Computed values

- an O vacancy with added F near the interface of amorphous Al2O3 on bixbyite In2O3(001), 1.9 Å into the amorphous Al2O3 from interface 1: HISS (remark: one site in one model; shallow levels aren't counted) thermodynamically stable charge state for all Fermi levels in the gap of bixbyite In2O3 1 e